First-principles data

Calculations on NbW3CrN5 in P3m1 (-1.5% biaxial strain in the (0001) plane) with LDA yield a DOS within ~0.2 eV of EF of 0.552 states/eV per atom.
Calculations on C3Si5 in Cm with PBEsol yield a DOS within ~0.2 eV of EF of 0.165 states/eV per atom.
With PBEsol, we obtain for Fe3CoB4 in Pm (-2% uniaxial strain along [001]) a DOS within ~0.2 eV of EF of 0.764 states/eV per atom, a spin polarisation near the Fermi level of -78.66 %, a highest spin moment of any atom of 1.128 μB, a total energy per atom referenced to zero strain of 2.382 meV/atom and a σ_uniaxial (tensile > 0) of -4.503 GPa.
With r²SCAN, we obtain for purple plague (AuAl2) in Fm-3m a DOS within ~0.2 eV of EF of 0.294 states/eV per atom and a mean carrier speed at the Fermi energy of 11.22 10⁵ m/s.
With LDA, we obtain for CaCu5 in P6/mmm (+1.5% biaxial strain in the (0001) plane) a DOS within ~0.2 eV of EF of 0.419 states/eV per atom.
With WC, we obtain for NbSiC2 in P63mc a DOS within ~0.2 eV of EF of 0.438 states/eV per atom.
With r2SCAN+rVV10, we obtain for Nb3Sb in Pm-3n (remark: doubtful) a DOS within ~0.2 eV of EF of 0.417 states/eV per atom.
Calculations on Au2AgSn in Amm2 with r2SCAN+D3(BJ) yield a DOS within ~0.2 eV of EF of 0.257 states/eV per atom.